First-principles data

According to PET-OMat-S (machine-learned potential), ordered Ag$_2$LiIn$_{0.5}$Ga$_{0.5}$ in P4/mmm (remark: without LO-TO splitting) has a top zone-centre optical mode of 317 cm⁻¹.
According to r²SCAN+D3(BJ), Sn2SSe3 in Pm (remark: without LO-TO splitting) has a top zone-centre optical mode of 300 cm⁻¹.
According to rVV10, In2TeS4 in C2/m (remark: without LO-TO splitting) has a top zone-centre optical mode of 326 cm⁻¹.
At the HSE06 hybrid DFT level, CuZnAs in P6$_3$mc (remark: without LO-TO splitting) shows a top zone-centre optical mode of 231 cm⁻¹.
According to SOGGA, ordered Mg$_{0.5}$Cd$_{0.5}$O in R3m (under an applied pressure of 4 GPa) (remark: without LO-TO splitting) has a top zone-centre optical mode of 590 cm⁻¹.
At the DFT (PBEsol) level, ordered Ca$_2$SiSe$_{3.5}$S$_{0.5}$ in Pm (-0.8% isotropic strain within the (100) plane) (remark: without LO-TO splitting) shows a top zone-centre optical mode of 477 cm⁻¹.
According to r2SCAN meta-GGA, Sr$_2$OI$_2$ in Ibam (remark: without LO-TO splitting) has a top zone-centre optical mode of 451 cm⁻¹.
At the WC level, HfPtO$_4$ in I4$_1$md (remark: without LO-TO splitting) shows a top zone-centre optical mode of 781 cm⁻¹.
According to DFT-LDA, CaScSe2 in P4/mmm (remark: without LO-TO splitting) has a top zone-centre optical mode of 278 cm⁻¹.
At the r²SCAN+D3(BJ) level, AuAlS$_2$ in R$\bar{3}$m (remark: without LO-TO splitting) shows a top zone-centre optical mode of 481 cm⁻¹.
According to DFT (PBEsol), ordered SbGaS$_{2.5}$Se$_{0.5}$ in C2 (remark: without LO-TO splitting) has a top zone-centre optical mode of 368 cm⁻¹.
According to DFT (PBEsol), La$_2$CN$_2$O$_2$ in P$\bar{3}$m1 (remark: without LO-TO splitting) has a top zone-centre optical mode of 2107 cm⁻¹.